DFT-r2SCAN predicts that tetragonal VRu$_{2}$Si(102) (#123) has a surface energy of 2.3 J/m².